DFT results

| crystal | space group | case | functional | result |
|---|---|---|---|---|
| IrO (iridium monoxide) | P4₂/mmc, tetragonal | - | r2SCAN meta-GGA | formation energy from the elements -0.30 eV/atom |
| KHf2SbS6 | P-31m | (0001) surface | r2SCAN meta-GGA | VBM depth below vacuum 3.52 eV |
| CuAsTe | Pnma, orthorhombic | - | r2SCAN+rVV10 | atomic volume 24.3 A^3/atom |
| Cs₂Ir₈BeAl₅Ge₂ | I4/mmm, tetragonal | - | r2SCAN+rVV10 | area-averaged γ of the equilibrium crystal shape (ECS) 0.32 J m⁻²; relative area of the most exposed facet family in the Wulff construction 88 %; flatness of the Wulff construction 13.54; Wulff shape elongation 1; Wulff shape sphericity Ψ 0.38 |
| BiSiBO5 | P31 | Sr on Bi's site | the study of a defect (r2SCAN, against HSE06's band edges, with one trapped carrier's self-interaction removed) | energy of formation of the defect with the Fermi energy at the gap centre, in the growth limit that favours it -0.11 eV |
| Y₂₃Ir₂₀ | P-3m1, trigonal | - | r2SCAN meta-GGA | net magnetization 0.00 μB/atom |
| Si₅Se | Cmcm, orthorhombic | - | r2SCAN+rVV10 | formation energy from the elements -0.09 eV/atom |
| MnAu₃Sn₄ | Cmce, orthorhombic | - | r2SCAN meta-GGA | formation energy from the elements -0.10 eV/atom |
| Ba₂SrO₃ | Immm, orthorhombic | - | r2SCAN meta-GGA | D_calc 5.71 g cm⁻³; formation energy with respect to competing phases 21 meV per atom; cohesion energy 5.21 eV/atom |
| Li6Ca2Rh6As7 | P-6 | - | r2SCAN+rVV10 | atomic volume 15.7 A^3/atom |
| YBiW₂N₆ | R3, rhombohedral | (10-14) face | r2SCAN meta-GGA | surface energy σ 1.20 J m⁻² |
| Y₄N₂Te₃ | Pnna, orthorhombic | - | r2SCAN meta-GGA | D_calc 5.43 g cm⁻³; formation energy with respect to competing phases -5 meV per atom; cohesion energy 5.47 eV/atom |